formula & symmetry & case & functional & remark & result \\
\hline
cubic HfN & Fm$\bar{3}$m, no. 225 & Mn at an interstitial site ($\mathrm{Mn_{i}}$) & optB86b-vdW on r2SCAN geometries & not checked against measurements & impurity formation energy of Mn with μ_Mn = E$_{bulk}$(Mn) 7.24 eV \\
Ge–Ru pair (neutral atoms, isolated) & - & lowest-energy spin-unrestricted solution found & scalar-relativistic Hartree-Fock & unlike r2SCAN's & 2M_S at R = 0.3 Å 2; 2M_S at R = 0.35 Å 2; 2M_S at R = 0.4 Å 2; 2M_S at R = 0.9 Å 2; 2M_S at R = 1 Å 2; 2M_S at R = 1.1 Å 2 \\